tetragonal MoW<sub>3</sub>Se<sub>12</sub> [P4] by PBE+U → electron effective mass 0.31 m_e
trigonal AlGaSb<sub>2</sub> [P3m1], +1.5% uniaxial deformation along [1-100], cell otherwise fixed by DFT-LDA → total energy per atom referenced to zero strain 1.898 meV per atom, uniaxial stress (tension positive) 1.473 GPa